{"compound": "Ru₃PtNi₃Ge₄", "space_group": "P3m1", "system": "neutral v_{Ni} center (site 3 of 3), relative to the pure elements, supercell of 33 atoms", "method": "MACE-MPA-0 (machine-learned potential)", "defect formation energy [eV]": 0.36}